HSE06-D3//r2SCAN+rVV10 predicts that GaMe3 adsorbed on amorphous SiO2 with 4.1 Si-CH3 per nm² (coverage 0.69 per nm², intact) (remark: not checked against measurements; one small patch, and a learned potential made the glass; at best metastable, as a reacted form is lower in r2SCAN+rVV10) has an adsorption energy E_ads (negative = exothermic) of -0.64 eV.

rev-vdW-DF2//r2SCAN+rVV10 gives GaEt3 adsorbed on Si(100)-(2×1), with one NH2 and one H on each dimer, and every NH2 on the same side of the row (adsorbed as the whole molecule, 0.85 per square nanometre) (remark: not checked against measurements) an adsorption energy E_ads (negative = exothermic) of -0.98 eV.

rev-vdW-DF2 gives HCN adsorbed on the clean Cu(111) surface (adsorbed as the whole molecule, 1.14 per square nanometre) (remark: the same calculation in r2SCAN+rVV10 missed its lab check) an adsorption energy E_ads (negative = exothermic) of -0.34 eV.

HSE06-D3//r2SCAN+rVV10 gives Ta(NtBu)(NEt2)3 adsorbed on amorphous Si3N4 with 4.3 NH2 and 4.3 NH per nm² (adsorbed as the whole molecule, 0.43 per square nanometre) (remark: not checked against measurements; one small patch, and a learned potential made the glass; the surface is metastable, as it has a lower form) an adsorption energy E_ads (negative = exothermic) of -1.36 eV.